Computed values

monoclinic K3MnCr2Se6 [C2/m] by r2SCAN → spontaneous magnetization 0.41 T, spin polarization at E_F 100 %
tetragonal CrCoPt2 [P4/mmm] by r2SCAN → spontaneous magnetization 0.25 T, spin polarization at E_F 78 %
VCoB [Cmcm] by r2SCAN → spontaneous magnetization 0.70 T, spin polarization at E_F -15 %
rhombohedral Fe3Nb(PO4)6 [R3] by r²SCAN+U → spontaneous magnetization 0.23 T, spin polarization at E_F -100 %
monoclinic Tl3CrBr6 [P21/c] by r²SCAN+U+rVV10 → spontaneous magnetization 0.11 T
orthorhombic RhPt5 [Cmmm] by r2SCAN → spontaneous magnetization 0.42 T, spin polarization at E_F -16 %
monoclinic KPuGeO5 [C2/c] by r2SCAN → spontaneous magnetization 0.28 T
cubic V6NiSb [Pm-3] by r2SCAN → spontaneous magnetization 0.41 T, spin polarization at E_F 4 %